DFT results

At the r2SCAN level, a two-dimensional crystal of Pd₂S₃ (Pmmn) (2 layers thick) shows a theoretical smallest direct gap of 0.795 eV.